{"formula": "BiLa4SbAsTe", "sg": "P-1", "xc": "GAM", "remark": "doubtful: it includes the strain energy of another functional's geometry", "formation enthalpy [eV/atom]": -0.94}
{"formula": "pyrochlore Pb2Ta2O7", "sg": "Fd-3m", "xc": "MACE-MPA-0+D3(BJ) (machine-learned potential)", "formation enthalpy [eV/atom]": -2.46}
{"formula": "Co2Pt3Ni4", "sg": "C2/m", "xc": "HSE06 hybrid DFT", "remark": "doubtful: it includes the strain energy of another functional's geometry", "formation enthalpy [eV/atom]": -0.29}
{"formula": "Ni3Fe3CoMn", "sg": "I4mm", "xc": "MACE-MPA-0 (machine-learned potential)", "formation enthalpy [eV/atom]": 0.01}